Computed values

| crystal | symmetry | functional | remark | highest-frequency Γ mode without LO–TO splitting [1/cm] |
|---|---|---|---|---|
| SnAu3 | I4/mmm | GGA-PBEsol | without LO-TO splitting | 128 |